[GAM] FrAg2CuTe2 (C2/m) (remark: doubtful: it relaxed to a cell whose proportions differ from the given one's by over 8%; without LO-TO splitting): highest zone-center phonon = 231 cm⁻¹
[PET-OMat-S (machine-learned potential)] Au4In3Sn3 (P3m1) (remark: without LO-TO splitting): highest zone-center phonon = 129 cm⁻¹
[PET-OMat-S (machine-learned potential)] HgIn4Sb4Se (R3m, #160) (remark: without LO-TO splitting): highest zone-center phonon = 190 cm⁻¹
[MACE-MPA-0 (machine-learned potential)] Pt2Ag3 (I4/mmm, #139) (remark: without LO-TO splitting): highest zone-center phonon = 154 cm⁻¹
[MACE-MPA-0 (machine-learned potential)] YScIn2N4 (R3m, #160) (remark: without LO-TO splitting): highest zone-center phonon = 542 cm⁻¹
[r2SCAN+D3(BJ)] tetragonal CHN, at 1 GPa (remark: without LO-TO splitting): highest zone-center phonon = 3196 cm⁻¹
[PET-OMAD-S (machine-learned potential)] ScHfAl4 (F-43m, #216) (remark: without LO-TO splitting): highest zone-center phonon = 485 cm⁻¹
[GGA-PBEsol] SrIr3Zn2 (P6/mmm, #191) (remark: without LO-TO splitting): highest zone-center phonon = 279 cm⁻¹
[GGA-PBEsol] Ca2Pt2Li (Immm) (remark: without LO-TO splitting): highest zone-center phonon = 443 cm⁻¹
[SevenNet-0 (machine-learned potential)] PdCuPSeS (Cmc2_1, #36) (remark: doubtful: it relaxed to a cell whose proportions differ from the given one's by over 8%; without LO-TO splitting): highest zone-center phonon = 437 cm⁻¹
[PET-MAD-S 1.6 (machine-learned potential)] RbTlP (C2/m) (remark: without LO-TO splitting): highest zone-center phonon = 237 cm⁻¹
[optPBE-vdW] CdHg2ZnS4 (P3m1) (remark: without LO-TO splitting): highest zone-center phonon = 299 cm⁻¹
[GGA-PBEsol] ordered Ba0.5Sr0.5TiO3 (P4mm, #99) (remark: without LO-TO splitting): highest zone-center phonon = 749 cm⁻¹
[GGA-PBEsol] ordered Mg0.5Zn0.5Se (P4/mmm, #123) (remark: without LO-TO splitting): highest zone-center phonon = 238 cm⁻¹
[PET-OMat-S (machine-learned potential)] Mn2Fe4CoNi5 (Pmm2) (remark: without LO-TO splitting): highest zone-center phonon = 283 cm⁻¹
[GGA-PBEsol] Lu3C2 (P-3m1, #164) (remark: without LO-TO splitting): highest zone-center phonon = 540 cm⁻¹
[PET-OMat-S (machine-learned potential)] Fe5Si (Cmmm, #65) (remark: without LO-TO splitting): highest zone-center phonon = 344 cm⁻¹
[GGA-PBEsol] YSc2InN4 (Pmmm) (remark: without LO-TO splitting): highest zone-center phonon = 604 cm⁻¹
[rVV10] NbVSe4 (Pm, #6) (remark: without LO-TO splitting): highest zone-center phonon = 292 cm⁻¹
[r2SCAN+D3(BJ)] C11H6ClO3P (P-1, #2), at 3 GPa (remark: without LO-TO splitting): highest zone-center phonon = 3299 cm⁻¹
[GGA-PBEsol] TlYbSe2 (P6_3/mmc, #194) (remark: without LO-TO splitting): highest zone-center phonon = 195 cm⁻¹
[PET-OMat-S (machine-learned potential)] SrCoSn2Ge (I4mm, #107) (remark: without LO-TO splitting): highest zone-center phonon = 263 cm⁻¹
[GGA-PBEsol] TiZn2Al5 (C2/m, #12) (remark: without LO-TO splitting): highest zone-center phonon = 347 cm⁻¹
[PET-OMAD-S+D3(BJ) (machine-learned potential)] C10H12N2O8S2 (P-1, #2) (remark: without LO-TO splitting): highest zone-center phonon = 3150 cm⁻¹